First-principles data

Q: What does r²SCAN give for Th2(CN2)N2 [Immm]?
A: The ρ_calc is 6.38 g/cm3, the decomposition energy ΔEd (compound minus competing phases) is 74 meV/atom and the atomisation energy per atom is 6.92 eV per atom.

Q: What does r²SCAN give for fluorite-type H₂Pd?
A: The ρ_calc is 8.25 g/cm3, the decomposition energy ΔEd (compound minus competing phases) is 125 meV/atom, the atomisation energy per atom is 2.87 eV per atom and the DOS(EF) is 0.03 per eV per atom.

Q: What does r2SCAN+D4 give for CuHS [P2/c, #13]?
A: The ρ_calc is 3.75 g/cm3 and the decomposition energy ΔEd (compound minus competing phases) is 90 meV/atom.

Experiment gives ZnO (Fm-3m) a density of 6.91 g/cm³ (rock salt).
Q: What does GGA-PBEsol give for rock-salt ZnO [Fm-3m]?
A: The ρ_calc is 6.97 g/cm3.

Q: What does r2SCAN+rVV10 give for Cs₂S₃Te [P2₁/c, #14]?
A: The ρ_calc is 3.72 g/cm3, the decomposition energy ΔEd (compound minus competing phases) is 26 meV/atom and the atomisation energy per atom is 3.11 eV per atom.

Q: What does GGA-PBEsol give for CKNO₅ [Amm2, #38]?
A: The ρ_calc is 1.66 g/cm3.

Experimentally, InSe (rhombohedral, R3m) has a density of 5.59 g/cm³.
Task: estimate the r2SCAN+rVV10 result for InSe [R3̄m, #166].
Answer: ρ_calc 5.44 g/cm3, decomposition energy ΔEd (compound minus competing phases) -38 meV/atom and atomisation energy per atom 3.32 eV per atom

Task: estimate the r²SCAN result for RuSb [Pnma, #62].
Answer: ρ_calc 10.00 g/cm3, decomposition energy ΔEd (compound minus competing phases) 65 meV/atom, atomisation energy per atom 4.57 eV per atom and DOS(EF) 0.94 per eV per atom

Task: estimate the optB88-vdW result for In₂Pb₂Te₃ [R3̄m, #166].
Answer: ρ_calc 7.08 g/cm3

Task: estimate the r2SCAN+rVV10 result for CaCuP [P6₃/mmc, #194].
Answer: ρ_calc 4.11 g/cm3, decomposition energy ΔEd (compound minus competing phases) -126 meV/atom, atomisation energy per atom 4.30 eV per atom and DOS(EF) 0.04 per eV per atom

Task: estimate the r²SCAN result for Ca₂MgPd₂ [Immm, #71].
Answer: ρ_calc 4.65 g/cm3, decomposition energy ΔEd (compound minus competing phases) -24 meV/atom, atomisation energy per atom 3.47 eV per atom and DOS(EF) 0.41 per eV per atom

Task: estimate the r2SCAN+rVV10 result for GeSnTe₂ [Cm, #8].
Answer: ρ_calc 6.27 g/cm3, decomposition energy ΔEd (compound minus competing phases) 23 meV/atom and atomisation energy per atom 3.29 eV per atom

Task: estimate the r²SCAN result for C₂NaO₆Sb [R3̄, #148].
Answer: ρ_calc 3.64 g/cm3, decomposition energy ΔEd (compound minus competing phases) 39 meV/atom and atomisation energy per atom 5.09 eV per atom

Q: What does r²SCAN give for L10 PtZn?
A: The ρ_calc is 15.29 g/cm3, the decomposition energy ΔEd (compound minus competing phases) is -79 meV/atom, the atomisation energy per atom is 4.21 eV per atom and the DOS(EF) is 0.21 per eV per atom.

Task: estimate the r²SCAN result for LiSi₈ [I4̄2m, #121].
Answer: ρ_calc 2.33 g/cm3, atomisation energy per atom 4.26 eV per atom and DOS(EF) 0.271 per eV per atom

Q: What does r²SCAN give for Ba₂BiHoO₆ [R3̄, #148]?
A: The ρ_calc is 7.84 g/cm3 and the decomposition energy ΔEd (compound minus competing phases) is -94 meV/atom.

Q: What does LDA give for As₅AuBiP₈Sb [Pnma, #62]?
A: The ρ_calc is 5.17 g/cm3.

Task: estimate the r2SCAN+D4 result for Hg2IF3 [Cm].
Answer: ρ_calc 8.03 g/cm3 and decomposition energy ΔEd (compound minus competing phases) 87 meV/atom

Task: estimate the r2SCAN+rVV10 result for Pd₃Se [I4̄2m, #121].
Answer: ρ_calc 10.50 g/cm3, decomposition energy ΔEd (compound minus competing phases) 45 meV/atom, atomisation energy per atom 4.18 eV per atom and DOS(EF) 0.33 per eV per atom

Task: estimate the r²SCAN result for LiZn2AlTe4 [I-4].
Answer: ρ_calc 4.82 g/cm3 and atomisation energy per atom 2.85 eV per atom

Task: estimate the r²SCAN result for AsBO₃ [P2₁, #4].
Answer: ρ_calc 3.01 g/cm3, decomposition energy ΔEd (compound minus competing phases) 18 meV/atom and atomisation energy per atom 5.40 eV per atom

Q: What does r2SCAN+rVV10 give for La₃Th [P4/mmm, #123]?
A: The ρ_calc is 7.80 g/cm3, the decomposition energy ΔEd (compound minus competing phases) is 19 meV/atom, the atomisation energy per atom is 4.74 eV per atom and the DOS(EF) is 1.43 per eV per atom.

Task: estimate the r²SCAN result for FO₃SrTa [Cmc2₁, #36].
Answer: ρ_calc 6.66 g/cm3, decomposition energy ΔEd (compound minus competing phases) 40 meV/atom and atomisation energy per atom 6.68 eV per atom

Task: estimate the r2SCAN+rVV10 result for Ag₂BaTe₂ [P3̄m1, #164].
Answer: ρ_calc 6.57 g/cm3, decomposition energy ΔEd (compound minus competing phases) 36 meV/atom and atomisation energy per atom 3.60 eV per atom